Formula, Space group, Functional, Bulk/shear modulus ratio, Longitudinal sound velocity vL [km s⁻¹], Transverse elastic wave velocity vt [km s⁻¹], Average elastic wave velocity vm [km s⁻¹], θD [K], Minimum lattice thermal conductivity κ_min [W/(m K)]
triclinic Na2Ni(SeO4)2·2H2O, P-1, r2SCAN+U, 1.90, 4.92, 2.74, 3.05, 412, 1.2